C (space group Fd-3m), interstitial Na | DD-RSH-CAM (remark: this charge state isn't settled) | closest sodium–carbon distance, charge state -1: 1.73 Å
4H-SiC (space group P63mc), Na on Si's site, on the 2a site with 4 C neighbours at a mean 1.88 Å | DD-RSH-CAM | closest sodium–carbon distance, charge state -2: 2.18 Å | Δr(Na) from the lattice site, q = -2: 0.07 Å | closest sodium–carbon distance, charge state -3: 2.19 Å | Δr(Na) from the lattice site, q = -3: 0.05 Å